First-principles data

According to r2SCAN+rVV10, hexagonal LaZn₅(10-10)/tetragonal InGaP₂(112) [zincblende (110)] (remark: this method failed a lab check: work of separation) has a work of separation of 1.96 J/m².

According to r2SCAN+rVV10 with HSE06 band edges, a TiO₂(101) [I4₁/amd]/trigonal SiO₂(10-10) heterostructure has a valence offset (film less substrate) of 0.366 eV and a conduction offset (film less substrate) of -3.91 eV.

According to r2SCAN+rVV10 with HSE06 band edges, a cubic ZnS(110)/cuprite Cu₂O(110) heterostructure has a valence offset (film less substrate) of -1.18 eV and a conduction offset (film less substrate) of 0.275 eV.

According to r2SCAN+rVV10, cubic RhSi(100)/monoclinic AlGa₃N₄(010) [wurtzite (11-20)] (remark: this method failed a lab check: work of separation) has a work of separation of 1.87 J/m².